Simulation summary

Calculations on the reaction Si-N + HF → Si-F + H-N of one molecule with one Si-N bond in non-crystalline SiCN hydrogenated to 39 at.% H (cell formula Si36N22C28H54) (at one 1.77 Å bond picked as typical, with the attacked Si bonded to 1 N and 3 C, and the leaving N to 3 Si at angles of 113° and 119° to the bond) with r²SCAN+rVV10 (remark: the glass is a bond-switching model) yield a ZPE correction to the energy of the reactant complex (relative to the isolated molecule and pristine glass) of 0.06 eV and a ZPE(products) − ZPE(free reactant molecule) − ZPE(empty glass) of 0.11 eV.
Calculations on a zero-bias MIM junction of FE Hf0.5Zr0.5O2(001) (Pca2_1) with Mo(110) on both sides (8 cation planes thick, ordered alloy, bcc Mo strained to fit the film, abrupt single-domain model, polarization counted from cubic fluorite, with La in place of all the outermost cations and 1/2 O removed for each outermost cation at its top interface) with PBEsol with a finer k-mesh on r²SCAN+rVV10 geometries (remark: not checked against measurements) yield a net energy change on reversing the polarization from down to up of -0.44 J m⁻².